Crystal  Space group  System  Method  Average Mg–N bond length over 4 bonds to the defect Mg [angstrom]
β-Si3N4  P63/m  Hf on Si's site next to Mg on Si's site, charge -2, C1 but nearly Cs symmetry  HSE06 at r²SCAN's lattice  1.935